DFT results

| Crystal | Case | Theory | Remark | Result |
|---|---|---|---|---|
| amorphous InGaZnO4 of low density (5.53 g/cm³) | O atom (bonded to 1 In and 2 Ga; 2.87 Å from the defect) at an O vacancy holding one H (charge +1; as H on metal; the missing O was bonded to 4 In; nearest metals In at 2.2 Å, In at 2.3 Å, In at 2.5 Å, In at 2.5 Å and Ga at 3.5 Å) | LAK on r²SCAN geometries | such values missed their lab check; a learned potential made the glass | quadrupole coupling C_Q of ¹⁷O 5.85 MHz |
| amorphous In-Ga-Zn oxide (In:Ga:Zn = 3:1:1) | O atom (bonded to 4 In at 2.09 to 2.48 Å), defect-free, quenched sample 4 | r2SCAN | such values missed their lab check; a learned potential made the glass | quadrupole coupling C_Q of ¹⁷O -2.79 MHz; field-gradient asymmetry η 0.31 |
| amorphous In-Zn mixed oxide with a molar In-to-Zn ratio of 1:3 | O atom (bonded to 4 Zn at 1.93 to 2.04 Å), defect-free, quenched sample 2 | HSE06 on r²SCAN geometries | such values missed their lab check; a learned potential made the glass | quadrupole coupling C_Q of ¹⁷O -2.03 MHz |
| amorphous In-Ga-Zn oxide (In:Ga:Zn = 1:3:2) | O atom (bonded to 3 Ga at 1.85 to 1.86 Å), defect-free, quenched sample 7 | r²SCAN with semicore states | such values missed their lab check; a learned potential made the glass | quadrupole coupling C_Q of ¹⁷O 5.56 MHz |
| amorphous In-Ga mixed oxide with a molar In-to-Ga ratio of 1:5 | O atom (bonded to 3 Ga at 1.82 to 1.91 Å), defect-free, quenched sample 2 | LAK on r²SCAN geometries | such values missed their lab check; a learned potential made the glass | quadrupole coupling C_Q of ¹⁷O 6.20 MHz |
| amorphous In-Ga mixed oxide with a molar In-to-Ga ratio of 1:1 | O atom (bonded to 2 In and 2 Ga; 3.82 Å from the defect) at an O vacancy holding one H (charge +1; as H on metal; the missing O was bonded to 1 In and 2 Ga; nearest metals Ga at 1.8 Å, Ga at 2.2 Å, In at 2.5 Å, Ga at 2.8 Å and In at 3.6 Å) | r2SCAN | such values missed their lab check; a learned potential made the glass | quadrupole coupling C_Q of ¹⁷O 2.26 MHz; field-gradient asymmetry η 0.14 |
| amorphous In-Ga-Zn-O (In:Ga:Zn = 1:1:4) | O atom (bonded to 2 Ga and 1 Zn at 1.82 to 1.92 Å), defect-free, quenched sample 2 | r2SCAN | such values missed their lab check; a learned potential made the glass | quadrupole coupling C_Q of ¹⁷O 4.64 MHz; field-gradient asymmetry η 0.47 |
| amorphous In-Ga-Zn-O (In:Ga:Zn = 2:1:1) | O atom (bonded to 2 In, 1 Ga and 1 Zn at 1.91 to 2.20 Å), defect-free, quenched sample 1 | HSE06 on r²SCAN geometries | such values missed their lab check; a learned potential made the glass; the sign means little, as η is near 1 | quadrupole coupling C_Q of ¹⁷O -1.20 MHz |